Simulation summary

Calculations on Li₆La₂C₂SeS (Cm, #8) with GGA-PBE yield an average nearest-neighbor distance around S (CN = 7) of 2.535 Å and an average nearest-neighbor distance around Se (CN = 7) of 2.608 Å.